First-principles data

Task: estimate the MACE-MPA-0 (machine-learned potential) result for Ta$_{3}$W$_{2}$C$_{5}$ (Immm) ((001) biaxial strain, ε = -1%).
Answer: V/N 10.8 Å³/atom